DFT results

## orthorhombic Sb$_{2}$Se$_{3}$ (Pnma), substitutional barium impurity at the antimony site (BaSb), Wyckoff 4c, CN = 6 (Se), d$_{avg}$ = 2.95 Å
r2SCAN+rVV10 results
Bader charge on Ba for defect charge state q = +1: 1.42 e
Bader charge on Ba for defect charge state q = -1: 1.42 e